DFT results

When a substitutional Ge impurity at the Ni site (Ge_Ni) in trirutile NiTa2O6 (on 1 of 4 sublattice sites) is calculated with BEEF-vdW, the total spin magnetic moment of the cell is 5.999 μ_B and the max. atomic spin moment m_s is 1.582 μ_B.
We ran r2SCAN+D3(BJ)-ATM on a neutral In vacancy defect (Vac_In) (site 2 of 2) in trigonal InGaAlSb3 (indium gallium aluminum antimonide) in P3m1, trigonal (supercell of 36 atoms) (remark: doubtful: the moment doesn't fit the electron count, so bands are partly filled on this k-mesh) and found that its total spin magnetic moment of the cell is 0.778 μ_B and its max. atomic spin moment m_s is 0.139 μ_B.
When a neutral O vacancy defect (Vac_O) in monoclinic Rb4IrO4 (rubidium iridium oxide) in C2/m, monoclinic (supercell of 36 atoms) is calculated with r2SCAN+rVV10, the total spin magnetic moment of the cell is 8 μ_B and the max. atomic spin moment m_s is 1.318 μ_B.
We ran HSE06 on Co substituting for Al in AgCuAl2S4 in I-42m (1 in 8) (remark: doubtful) and found that its total spin magnetic moment of the cell is 4 μ_B.
We ran PBEsol on a substitutional Cu impurity at the Zn site (Cu_Zn) in monoclinic Zn2SiO5 in Cm, monoclinic (on 1 of 8 sublattice sites) and found that its total spin magnetic moment of the cell is 1 μ_B and its max. atomic spin moment m_s is 0.518 μ_B.
When a substitutional Sr impurity at the K site (Sr_K) in monoclinic K4AuCuAs2 (potassium gold copper arsenide) in C2/m, monoclinic (on 1 of 16 sublattice sites) is calculated with r2SCAN+D3(BJ) (remark: doubtful), the total spin magnetic moment of the cell is 0.250 μ_B and the max. atomic spin moment m_s is 0.017 μ_B.
We ran r²SCAN on a neutral Cl vacancy defect (Vac_Cl) (2-fold site) in monoclinic KAgCl3 (potassium silver chloride) in C2/c, monoclinic (supercell of 30 atoms) (remark: doubtful) and found that its total spin magnetic moment of the cell is 1 μ_B.
We ran r²SCAN on Pt substituting for Co in Co2FeAl in Fm-3m (1 in 16) and found that its total spin magnetic moment of the cell is 41.01 μ_B and its max. atomic spin moment m_s is 3.015 μ_B.
We ran r2SCAN+D3(BJ) on Bi substituting for Ge in GeSe2 in I-42d (1 in 16) and found that its total spin magnetic moment of the cell is 1 μ_B and its max. atomic spin moment m_s is 0.137 μ_B.
When a substitutional Ge impurity at the Sb site (Ge_Sb) (7-fold site) in triclinic BaSbH in P1, triclinic (on 1 of 12 sublattice sites) is calculated with r²SCAN, the total spin magnetic moment of the cell is 1 μ_B and the max. atomic spin moment m_s is 0.297 μ_B.
When a substitutional N impurity at the O site (N_O) in cubic Ra2YOsO6 (radium yttrium osmium oxide) in Fm-3m, cubic (on 1 of 18 sublattice sites) is calculated with r2SCAN+D3(BJ) (remark: not the ground state), the total spin magnetic moment of the cell is 6 μ_B and the max. atomic spin moment m_s is 1.550 μ_B.
When a neutral P-on-Si antisite (P_Si) in tetragonal CdSiP2 in I-42d, tetragonal (supercell of 40 atoms) is calculated with PBEsol (remark: doubtful), the total spin magnetic moment of the cell is 0.260 μ_B and the max. atomic spin moment m_s is 0.030 μ_B.
When B substituting for Ge in LiNbO3-type ZnGeO3 in R3c (1 in 8) is calculated with TM, the total spin magnetic moment of the cell is 0.999 μ_B and the max. atomic spin moment m_s is 0.119 μ_B.
When a neutral Cd-on-Te antisite (Cd_Te) (site 1 of 5) in trigonal MgCd5STe5 in P3m1, trigonal (supercell of 36 atoms) is calculated with r2SCAN+D3(BJ) (remark: doubtful: the moment doesn't fit the electron count, so bands are partly filled on this k-mesh), the total spin magnetic moment of the cell is 0.667 μ_B and the max. atomic spin moment m_s is 0.114 μ_B.
We ran r2SCAN+SOC on a substitutional Ir impurity at the Li site (Ir_Li) in hexagonal LiNbO2 (lithium niobium oxide) in P63/mmc, hexagonal (Ir doping level: 12.5%) and found that its total spin magnetic moment of the cell is 1.925 μ_B, its max. atomic spin moment m_s is 1.540 μ_B and its maximum magnitude of the site-projected orbital moment is 0.389 μ_B.
When a substitutional Lu impurity at the Hf site (Lu_Hf) in rhombohedral HfNb3O6 (hafnium niobium oxide) in R-3, rhombohedral (on 1 of 4 sublattice sites) is calculated with PBEsol (remark: doubtful: the moment doesn't fit the electron count, so bands are partly filled on this k-mesh), the total spin magnetic moment of the cell is 0.725 μ_B and the max. atomic spin moment m_s is 0.047 μ_B.
We ran PBEsol on a substitutional Sb impurity at the Al site (Sb_Al) in cubic intermetallic Mn2CoAl in F-43m, cubic (Sb doping level: 6.25%) (remark: doubtful) and found that its total spin magnetic moment of the cell is 34 μ_B and its max. atomic spin moment m_s is 2.480 μ_B.
When a neutral O interstitial in Ba2CuTeO6 in I4/mmm (30-atom cell) is calculated with HISS, the total spin magnetic moment of the cell is 3 μ_B and the max. atomic spin moment m_s is 0.836 μ_B.
We ran vdW-DF2 on a substitutional Fe impurity at the Mn site (Fe_Mn) (8-fold site) in monoclinic VMn2Se3 (vanadium manganese selenide) in Pm, monoclinic (on 1 of 8 sublattice sites) and found that its total spin magnetic moment of the cell is 1.085 μ_B and its max. atomic spin moment m_s is 3.515 μ_B.
We ran r²SCAN on a substitutional Ga impurity at the Mo site (Ga_Mo) in scheelite-type BaMoO4 (on 1 of 8 sublattice sites) and found that its total spin magnetic moment of the cell is 3 μ_B and its max. atomic spin moment m_s is 0.637 μ_B.
We ran PBEsol on a neutral Ge vacancy defect (Vac_Ge) (site 1 of 3) in monoclinic ordered Ge1.5Si1.5N4 in Cc, monoclinic (supercell of 28 atoms) and found that its total spin magnetic moment of the cell is 2 μ_B and its max. atomic spin moment m_s is 0.453 μ_B.
We ran MS-B86bl on a substitutional La impurity at the Hf site (La_Hf) (site 1 of 2) in monoclinic Hf3SnS8 (hafnium tin sulfide) in P2/m, monoclinic (on 1 of 6 sublattice sites) (remark: doubtful) and found that its total spin magnetic moment of the cell is 0.333 μ_B and its max. atomic spin moment m_s is 0.053 μ_B.
When a neutral S-on-Sb antisite (site 2 of 2) in Bi2Sb2STe5 in Cm (30-atom cell) is calculated with r2SCAN+D3(BJ) (remark: doubtful: the moment doesn't fit the electron count, so bands are partly filled on this k-mesh), the total spin magnetic moment of the cell is 0.780 μ_B and the max. atomic spin moment m_s is 0.120 μ_B.
When Cd substituting for Tl in Na2AgTlCl6 in R3 (1 in 4) is calculated with r²SCAN (remark: doubtful), the total spin magnetic moment of the cell is 0.250 μ_B and the max. atomic spin moment m_s is 0.037 μ_B.